First-principles data

We ran DFT-HSE06 on a F_C center in β-SiC (3C polytype, charge +2, spin 1/2, about C3v symmetry, nucleus: C with 4 Si at 1.87 to 1.89 Å, 4.53 Å from the atom with the most spin, mean of 3 alike) (remark: probably depends on the cell's size) and found that its A(¹³C) principal value (smallest in magnitude) is 16.1 MHz, its A(¹³C) principal value (second largest in magnitude) is 16.1 MHz, its A(¹³C) principal value (largest in magnitude) is 16.8 MHz and its core contribution to A_iso(¹³C) is 0.22 MHz.
When the C_O–N_O center in alpha-Al2O3 (R-3c) (charge +2, spin 1/2, about C1 symmetry, nucleus: C with 1 N at 1.41 Å, 1 O at 1.49 Å and 3 Al at 2.14 to 2.26 Å, part of the defect and with the most spin) is calculated with DFT-HSE06, the A(¹³C) principal value (smallest in magnitude) is 27.1 MHz, the A(¹³C) principal value (second largest in magnitude) is 30.5 MHz, the A(¹³C) principal value (largest in magnitude) is 211 MHz and the core contribution to A_iso(¹³C) is -68.3 MHz.
We ran DFT-HSE06 on a Ti_C center in C (Fd-3m) (charge -1, spin 1/2, about D2d symmetry, nucleus: C with 4 C at 1.54 to 1.56 Å, 2.95 Å from the atom with the most spin, mean of 8 alike) and found that its A(¹³C) principal value (smallest in magnitude) is 1.86 MHz, its A(¹³C) principal value (second largest in magnitude) is 2.05 MHz, its A(¹³C) principal value (largest in magnitude) is 4.00 MHz and its core contribution to A_iso(¹³C) is 0.20 MHz.
We ran DFT-HSE06 on a C_O center in monoclinic HfO2 (charge +3, spin 1/2, on the O site with 3 Hf at a mean 2.08 Å, about C1 symmetry, nucleus: C with 2 O at 1.38 to 1.40 Å and 3 Hf at 2.31 to 2.63 Å, part of the defect and with the most spin) and found that its A(¹³C) principal value (smallest in magnitude) is 32.6 MHz, its A(¹³C) principal value (second largest in magnitude) is 34.9 MHz, its A(¹³C) principal value (largest in magnitude) is 213 MHz and its core contribution to A_iso(¹³C) is -66.4 MHz.
We ran DFT-HSE06 on the C_Si–O_i center in β-Si3N4 (charge -1, spin 1/2, about C1 symmetry, nucleus: C with 1 O at 1.22 Å and 2 N at 1.42 to 1.43 Å, part of the defect, 3.2 Å from the atom with the most spin) (remark: this charge is never the stable one) and found that its A(¹³C) principal value (smallest in magnitude) is -0.58 MHz, its A(¹³C) principal value (second largest in magnitude) is -0.67 MHz, its A(¹³C) principal value (largest in magnitude) is 0.69 MHz and its core contribution to A_iso(¹³C) is 0.03 MHz.
When the C_N–Va_N center in sinoite (Si2N2O) (charge -1, spin 1/2, about C1 symmetry, nucleus: C with 3 Si at 1.76 Å, part of the defect, 3.06 Å from the atom with the most spin) is calculated with DFT-HSE06, the A(¹³C) principal value (smallest in magnitude) is -3.15 MHz, the A(¹³C) principal value (second largest in magnitude) is -3.63 MHz, the A(¹³C) principal value (largest in magnitude) is -4.94 MHz and the core contribution to A_iso(¹³C) is 0.82 MHz.
We ran DFT-HSE06 on the B_Si–C_O center in low quartz (SiO2) (charge -1, spin 1, about C1 symmetry, nucleus: C with 1 B at 1.59 Å and 1 Si at 1.78 Å, part of the defect and with the most spin) and found that its A(¹³C) principal value (smallest in magnitude) is 9.20 MHz, its A(¹³C) principal value (second largest in magnitude) is 118 MHz, its A(¹³C) principal value (largest in magnitude) is 121 MHz and its core contribution to A_iso(¹³C) is -82.0 MHz.
When C on O's site next to a vacancy of O in bixbyite In2O3 (Ia-3) (charge +1, spin 1/2, about C1 symmetry, nucleus: C with 4 In at 2.11 to 2.45 Å, part of the defect and with the most spin) is calculated with DFT-HSE06 (remark: this charge is never the stable one), the A(¹³C) principal value (smallest in magnitude) is 5.29 MHz, the A(¹³C) principal value (second largest in magnitude) is 7.09 MHz, the A(¹³C) principal value (largest in magnitude) is 185 MHz and the core contribution to A_iso(¹³C) is -72.6 MHz.
We ran DFT-HSE06 on the C_Si–N_i center in diamond cubic Si (Fd-3m) (charge 0, spin 1/2, about C1 symmetry, nucleus: C with 4 Si at 1.91 to 2.01 Å, part of the defect, 1.91 Å from the atom with the most spin) and found that its A(¹³C) principal value (smallest in magnitude) is 28.9 MHz, its A(¹³C) principal value (second largest in magnitude) is 29.4 MHz, its A(¹³C) principal value (largest in magnitude) is 36.7 MHz and its core contribution to A_iso(¹³C) is -1.09 MHz.